DFT results

r2SCAN on HSE06 geometries predicts that a pair made of a hafnium dopant on an aluminum site and a beryllium dopant on an aluminum site (Hf_Al–Be_Al) in w-AlN (charge -1, spin 1/2, about C1 symmetry, nucleus: Al with 4 N at 1.88 to 1.92 Å, 3.0 Å from the atom with the most spin) has a ²⁷Al C_Q of -1.87 MHz and an atomic spin population (Voronoi partitioning) of 0.102 electrons.

PBEsol on HSE06 geometries gives a pair made of a zirconium dopant on an aluminum site and a fluorine dopant on an oxygen site (Zr_Al–F_O) in corundum (Al2O3) (charge -1, spin 1/2, about C1 symmetry, nucleus: Al with 1 F at 1.73 Å and 5 O at 1.88 to 1.98 Å, 3.1 Å from the atom with the most spin) a ²⁷Al C_Q of -7.10 MHz and an atomic spin population (Voronoi partitioning) of 0.040 electrons.